Simulation summary

r²SCAN gives Pt2BaB2 (Fddd) a magnetic moment per atom of 0.00 Bohr magnetons per atom.
r2SCAN+rVV10 gives Mn5FeAl2 (P-4m2) a magnetic moment per atom of 0.38 Bohr magnetons per atom.
r²SCAN gives Hg6MgK (P4/mmm) a magnetic moment per atom of 0.00 Bohr magnetons per atom.
r²SCAN gives NiPrBaO4 (P4/nmm) (remark: 4f moments left out; the magnetic order is undecided) a magnetic moment per atom of 0.14 Bohr magnetons per atom.
r2SCAN+rVV10 predicts that MnLa2O4 (I4/mmm) (remark: the magnetic order is undecided) has a magnetic moment per atom of 0.65 Bohr magnetons per atom.
GGA-PBE gives TiAl8 (I4/mmm) a magnetic moment per atom of 0.00 Bohr magnetons per atom.
GGA-PBEsol predicts that RbCuBr3 (Pm-3m) has a magnetic moment per atom of 0.00 Bohr magnetons per atom.
HSEsol gives Ru2SrAs2 (I4/mmm) a magnetic moment per atom of 0.00 Bohr magnetons per atom.
r²SCAN predicts that PdCu2Br6 (P-3) has a magnetic moment per atom of 0.00 Bohr magnetons per atom.
r2SCAN+U predicts that Cs2TlCeI6 (Fm-3m) (remark: the magnetic order is undecided) has a magnetic moment per atom of 0.10 Bohr magnetons per atom.
r²SCAN predicts that TiPdTeO6 (P312) has a magnetic moment per atom of 0.00 Bohr magnetons per atom.
r²SCAN gives Cs3V2O5F5 (P-1) a magnetic moment per atom of 0.00 Bohr magnetons per atom.
r²SCAN predicts that Mn3K2S4 (Ibam) has a magnetic moment per atom of 1.67 Bohr magnetons per atom.
HSE predicts that Be2HBO3F2 (P2) has a magnetic moment per atom of 0.00 Bohr magnetons per atom.
r2SCAN+U+rVV10 predicts that Tl2CoPdCl6 (P4/mmm) has a magnetic moment per atom of 0.00 Bohr magnetons per atom.
r2SCAN+U gives MoCrO4 (I41md) a magnetic moment per atom of 0.67 Bohr magnetons per atom.
r²SCAN predicts that Zn2Cu6Tl2Te9 (Immm) has a magnetic moment per atom of 0.00 Bohr magnetons per atom.
r2SCAN+rVV10 gives Pb5Bi2O8 (P1) a magnetic moment per atom of 0.00 Bohr magnetons per atom.
r²SCAN predicts that BeF2 (I-4m2) has a magnetic moment per atom of 0.00 Bohr magnetons per atom.
r²SCAN gives Ca5Pt3Au2 (P4/mmm) a magnetic moment per atom of 0.00 Bohr magnetons per atom.
GGA-PBE gives CuRhBa2Ge2 (P21) a magnetic moment per atom of 0.00 Bohr magnetons per atom.
r2SCAN+rVV10 gives Np4Se7S3 (Pm) a magnetic moment per atom of 1.00 Bohr magnetons per atom.
r²SCAN predicts that NbTaLu2O8 (P2) has a magnetic moment per atom of 0.00 Bohr magnetons per atom.
GGA-PBE gives PdPr2BaO5 (P4/mbm) (remark: 4f moments left out) a magnetic moment per atom of 0.00 Bohr magnetons per atom.
r²SCAN gives BeYO2F (C2221) a magnetic moment per atom of 0.00 Bohr magnetons per atom.
HSE gives NaScC2O6 (R-3) a magnetic moment per atom of 0.00 Bohr magnetons per atom.
r2SCAN+U predicts that MnLiF3 (R3m) has a magnetic moment per atom of 0.00 Bohr magnetons per atom.
r2SCAN+U gives Mo2Al3Li5O10 (Pc) (remark: the magnetic order is undecided) a magnetic moment per atom of 0.00 Bohr magnetons per atom.
r²SCAN gives Pt2PdLi2O7 (C2/m) a magnetic moment per atom of 0.00 Bohr magnetons per atom.
r²SCAN gives ErGaO3 (Cmcm) (remark: 4f moments left out) a magnetic moment per atom of 0.00 Bohr magnetons per atom.
r²SCAN predicts that AgNa2As (Cmcm) has a magnetic moment per atom of 0.00 Bohr magnetons per atom.
HSE06+D3 predicts that GaCuKF6 (P-421m) has a magnetic moment per atom of 0.00 Bohr magnetons per atom.